Computed values

At the r2SCAN level, Cs3Ca2CdF9 in P-3m1, trigonal shows a V/N of 18.3 Å³/atom. According to r2SCAN, Co2Zn3Si in Fd-3m has a plasma energy of 2.27 eV, a Fermi velocity v_F (rms) of 3.11 ×10⁵ m/s and a λ × ρ_0 of 30.6 ×10⁻¹⁶ Ω m². According to r2SCAN, Y11In6Ge4 in I4/mmm, tetragonal has an elastic tensor component C11 of 136 GPa, an elastic tensor component C12 of 44.2 GPa, an elastic tensor component C13 of 35.9 GPa, an elastic tensor component C33 of 125 GPa, an elastic tensor component C44 of 41.2 GPa and an elastic tensor component C66 of 49.6 GPa. According to r2SCAN, K3Li2NbF9 in P-3m1, trigonal has a first-neighbor distance r(Li–F) of 1.88 angstrom, a first-neighbor distance r(Nb–F) of 1.98 angstrom and a first-neighbor distance r(K–F) of 2.65 angstrom.